Calculated properties

DFT-r2SCAN predicts that AlBeNa3Si2O8 (space group P21212, #18) has a r2SCAN BTE mean free path Λ50 at 50% thermal conductivity accumulation at 300 K of 51.2 nm, a lattice contribution to the thermal conductivity at 300 K (directional average, single isotope per element, r2SCAN + BTE) of 4.03 W/(m·K) and a four-phonon scattering rate of heat-carrying phonons normalized to their total rate at 300 K (Boltzmann equation, r2SCAN functional) of 11.0 %. DFT-r2SCAN predicts that FeMnY2O6 (space group P21/c, #14) has a r2SCAN BTE mean free path Λ50 at 50% thermal conductivity accumulation at 300 K of 29.6 nm and a four-phonon scattering rate of heat-carrying phonons normalized to their total rate at 300 K (Boltzmann equation, r2SCAN functional) of 7.6 %.